Calculated properties

Formula & Case & Functional & Remark & IE_v [eV] & Adiabatic ionization potential with rearrangement of the cation [eV] & E(neutral) − E(anion) with both at the neutral equilibrium geometry [eV] & Vertical detachment energy of the anion [eV] \\
\hline
gaseous NEt2 & name: diethylaminyl radical & PBE0-D3(BJ)//ωB97X-D3(BJ) & not checked against measurements & 9.09 & 5.17 & 0.37 & 0.66 \\